Calculated properties

At the transition-state theory on rev-vdW-DF2//r²SCAN+rVV10 level, the reaction Ru(tmm)(CO)3 → Ru(tmm)(CO)2* + CO* (Ru(tmm)(CO)3 = tricarbonyl(trimethylenemethane)ruthenium) at a full inhibitor layer of diethyl disulfide (bound by Et2S2 → 2 C2H5S*; 2.8 per nm²), less one molecule per cell, on clean TiN(100) (1.78 nm² cell, gas at 10 Pa) (remark: not checked against measurements; a higher saddle may lie on the way; no saddle was found; other bonds change too; the product can fall back, so it assumes a further step that takes 1 s; the products lie above the transition state; with estimated vibrations) shows a log₁₀ of the net reaction rate per surface site (s⁻¹) at 150 °C, side reactions ignored of -25.4, a log₁₀ of the net reaction rate per surface site (s⁻¹) at 250 °C, side reactions ignored of -23.1 and a log₁₀ of the net reaction rate per surface site (s⁻¹) at 350 °C, side reactions ignored of -21.6.
According to transition-state theory on rev-vdW-DF2//r²SCAN+rVV10, trimethylindium adsorbed on a full inhibitor layer of aniline (bound by aniline + OH* → C6H6N* + H2O; 4.2 per nm²) on amorphous HfO2 with 6.7 OH/nm² (1.19 nm² cell) (remark: not checked against measurements; one patch of a glass that a learned potential made; with estimated vibrations) has an Arrhenius activation energy Ea,des for desorption of the intact molecule, T = 250 °C of 0.42 eV, a log10(k_des/s⁻¹) for molecular desorption at 150 °C of 11.3, a log10(k_des/s⁻¹) for molecular desorption at 250 °C of 12.3 and a log10(k_des/s⁻¹) for molecular desorption at 350 °C of 12.9.
According to transition-state theory on r²SCAN+rVV10, the reaction AlH3(NMe3) → AlH3* + NMe3 (AlH3(NMe3) = trihydrido(trimethylamine)aluminium) at a full inhibitor layer of (dimethylamino)trimethylsilane (bound by SiMe3(NMe2) + H* → SiC3H9* + C2H7N; 2.8 per nm²) on amorphous SiO2 with 4.1 OH/nm² (1.45 nm² cell, gas at 10 Pa) (remark: not checked against measurements; from a constrained structure, not a true saddle; one patch of a glass that a learned potential made; the products lie above the transition state; the slab has a lower form; with estimated vibrations) has a log₁₀ of the net reaction rate per surface site (s⁻¹) at 150 °C, side reactions ignored of -3.7, a log₁₀ of the net reaction rate per surface site (s⁻¹) at 250 °C, side reactions ignored of -2.3 and a log₁₀ of the net reaction rate per surface site (s⁻¹) at 350 °C, side reactions ignored of -1.6.
According to transition-state theory on optB88-vdW//r²SCAN+rVV10, bis(cyclopentadienyl)dihydridomolybdenum adsorbed on a full inhibitor layer of butanethiol (bound by BuSH → C4H9S* + ½ H2; 6.1 per nm²) on clean W(110) (1.48 nm² cell, gas at 10 Pa) (remark: not checked against measurements; with estimated vibrations) has a log₁₀ of the equilibrium fractional surface coverage of the undissociated molecule at 250 °C, reactions excluded of -9.2.
At the transition-state theory on optB88-vdW//r²SCAN+rVV10 level, the reaction [C6H6N]* + HfCp2Me2 → Me* + [C6H6N]Hf(C5H5)2Me (HfCp2Me2 = bis(cyclopentadienyl)dimethylhafnium) at a full inhibitor layer of aniline (bound by aniline → C6H6N* + ½ H2; 5.4 per nm²) on clean Cu(111) (1.48 nm² cell, gas at 10 Pa) (remark: not checked against measurements; a surface atom is drawn up, over an unknown barrier; with estimated vibrations) shows a −kB d ln k_des/d(1/T) of the gaseous product at 250 °C of 1.64 eV and a decadic logarithm of the rate constant for release of the gaseous product from the surface in s⁻¹ at 250 °C of 3.1.
At the transition-state theory on r²SCAN+rVV10 level, the reaction C5H14NSi* → CH2* + C4H12NSi* at a full inhibitor layer of (dimethylamino)trimethylsilane (bound by SiMe3(NMe2) → SiC5H14N* + ½ H2; 2.2 per nm²) on clean Ru(10-10) (0.92 nm² cell) (remark: this method missed its lab check on layers' densities and losses; faster ways of decomposing weren't searched; r2SCAN+rVV10's magnetism here may be an artefact; the product can fall back, so it assumes a further step that takes 1 s; the products may lie far above their lowest places; with estimated vibrations) shows a log₁₀ of the net reaction rate per surface site (s⁻¹) at 150 °C, side reactions ignored of 3.0, a log₁₀ of the net reaction rate per surface site (s⁻¹) at 250 °C, side reactions ignored of 2.3, a log₁₀ of the net reaction rate per surface site (s⁻¹) at 350 °C, side reactions ignored of 1.7 and a log₁₀ of the net reaction rate per surface site (s⁻¹) at 450 °C, side reactions ignored of 1.3.